DFT results

In experiments on unstrained InN (wurtzite, P63mc), the band gap is 0.7 eV (298 K, approximate). With PBEsol, we obtain for rock-salt InN (Fm-3m, #225) (-3% uniaxial strain along [110]) a calculated energy gap of 0.0 eV.
Calculations on KNa2Au3SbAs (R3m, #160) with r2SCANh yield a calculated energy gap of 0.7 eV.
Calculations on InGa2PAs2 (Cm, #8) with HSE06 yield a calculated energy gap of 1.2 eV.
Calculations on K2TiH5 (P4/mmm) (on the lattice of K2CrH5) with HSE06 yield a calculated energy gap of 0.0 eV.
Calculations on VNO (P21/c) (on the lattice of NbNO) with B1WC yield a calculated energy gap of 1.2 eV.
Calculations on V2RhSi2 (P4/mbm, #127) with HSE06 yield a calculated energy gap of 0.0 eV.
Calculations on Mo2TiTe6 (R-3, #148) with HSE06 yield a calculated energy gap of 0.0 eV.
With WC, we obtain for CaTlInBr2Cl2 (Cm) a calculated energy gap of 2.9 eV.